Simulation summary

An ordered monolayer of the phosphonic acid C10H6F17O3P (R-PO(OH)2 → RPO3H* + ½ H2, R = 1H,1H,2H,2H-perfluorodecyl) on bare Ir(111) (2.62 molecules per nm², 1 per cell) was studied in optB88-vdW on rev-vdW-DF2 geometries (remark: not checked against measurements; noisy by about 0.05 eV), where its surface work function prior to functionalisation equals 5.78 eV.